Simulation summary

formula	space group	case	lab value	method	remark	E_form [eV per atom]
Cs2CdTiO4	I-4, no. 82	-	-	LDA	-	-2.33
Hg4CdSe2Te3	R3m, no. 160	-	-	PBEsol	-	-0.22
Sr4In2P	I41/amd	-	-	SOGGA	doubtful: it includes the strain energy of another functional's geometry	-0.46
MgHg2WN4	I-42m, no. 121	-	-	WC	-	-0.27
WMo2S5Te	P3m1	-	-	rev-vdW-DF2	-	-0.84
HgGaC4N4S4	I-4, no. 82	-	-	LAK	doubtful: it includes the strain energy of another functional's geometry	0.03
Y2SeO6	I-42m, no. 121	-	-	r2SCAN	-	-2.54
Ru7Pt	P4/mmm, no. 123	-	-	PBEsol	-	0.08
Mo2IrNiSi2	F-43m, no. 216	-	-	r2SCAN	-	-0.12
Co2TiSi2	I4/mmm, no. 139	-	-	r2SCAN+rVV10	doubtful: it includes the strain energy of another functional's geometry	-0.57
HfTiSe4	C2/m	-	-	r2SCAN+D3(BJ)	-	-1.42
NpRu2Si2	I4/mmm, no. 139	-	-	r2SCAN	-	-0.85
PdGaSn	R3m	-	-	PET-OMat-S (machine-learned potential)	-	-0.25
Sc2GeTe	P-3m1	-	-	LDA	doubtful: it includes the strain energy of another functional's geometry	-0.98
Li2CaMgCl6	R3, no. 146	-	-	PBEsol	-	-2.04
VRuCoSi3	Pmm2, no. 25	-	-	PBEsol	-	-0.42
CrPt6Pb	P4/mmm, no. 123	-	-	SevenNet-l3i5 (machine-learned potential)	-	-0.19
Pt4In3Ge	I4/mmm	-	-	rev-vdW-DF2	doubtful: it includes the strain energy of another functional's geometry	-0.23
Ca2Ir3Pb	R-3m, no. 166	-	-	r2SCAN	-	-0.34
Co3Ag4Cu	P2/m, no. 10	-	-	MS0	doubtful: it includes the strain energy of another functional's geometry	0.20
CaZnGe	P63/mmc, no. 194	-	-	HSE06	doubtful: it includes the strain energy of another functional's geometry	-0.55
SnSe	P63mc, no. 186	-	SnSe (Pnma): formation enthalpy = -21.7 kcal/mol (298 K, hot-zone calorimetry)	HSE06	doubtful: it includes the strain energy of another functional's geometry	-0.28
Ni3InSn3	Cm, no. 8	-	-	optPBE-vdW	doubtful: it includes the strain energy of another functional's geometry	-0.14
AuHg2GaTe4	I-42m	-	-	r2SCAN	-	-0.23
CdZn6S7	R3m, no. 160	-	-	r2SCAN	-	-0.94
Ga5Al3As8	R3m	R3m order with 38% unlike pairs	-	HSE06	-	-0.53
Mg2Co5O7	Imm2, no. 44	-	-	PBEsol	-	-1.23
SbOCl3	C2/m, no. 12	-	-	r2SCAN+D3(BJ)	-	-1.00
Cs2TaSBr5	I4mm, no. 107	-	-	HSE06	-	-1.53
AgNaIn2Te4	I-42m	-	-	PBEsol	-	-0.34
Mg2LaZnAs3	P63/mmc, no. 194	-	-	PET-OMAD-S+D3(BJ) (machine-learned potential)	-	-0.72
W2Ir3Co3	Pm, no. 6	-	-	PBEsol	-	-0.24